Calculated properties

* a free-standing (011) film of 8 cation layers cut from polar orthorhombic (Pca21) HfO2, polar axis c, with 2 × (O replaced by 2 F) on each face per 37 Å² cell: r2SCAN+rVV10 (remark: not checked against measurements) mean cation Bader charge in cation layer 1 (counted from the polarization's positive face) 2.68 e, mean cation Bader charge in cation layer 2 (counted from the polarization's positive face) 2.68 e, mean cation Bader charge in cation layer 3 (counted from the polarization's positive face) 2.66 e, mean cation Bader charge in cation layer 4 (counted from the polarization's positive face) 2.66 e, mean cation Bader charge in cation layer 5 (counted from the polarization's positive face) 2.66 e, mean cation Bader charge in cation layer 6 (counted from the polarization's positive face) 2.66 e
* H-covered diamond(001)-2×1, neutral P atom on C's site, surface cell area 1.01 nm²: r2SCAN+rVV10 (remark: a carrier lies partly on the slab's underside) Bader charge of the P atom (in the second atomic layer) 2.18 e
* cubic In$_{2}$O$_{3}$ (Ia-3) doped with 1.9×10²¹ cm⁻³ Cl (4.17% of the O sites), periodic charge-neutral doping, pristine r2SCAN lattice constants, SOC not included: LAK on r2SCAN geometries (remark: not checked against measurements) shift on doping of the lowest level into which the valence band edge splits -0.103 eV, spectral weight of the lowest level into which the valence band edge splits 18 %, shift on doping of the second-lowest level into which the valence band edge splits -0.045 eV, spectral weight of the second-lowest level into which the valence band edge splits 74 %
* ZrN (space group Fm$\bar{3}$m, no. 225), $\mathrm{Ni_{i}}$ migration: r2SCAN Bader charge of Ni (in the lowest state) 0.18 e, magnetic moment of Ni (in the lowest state) 0.0 μB, relaxation volume (in the lowest state) 14.4 Å³, shortest Ni-N distance (in the lowest state) 2.02 Å, shortest Ni-Zr distance (in the lowest state) 2.28 Å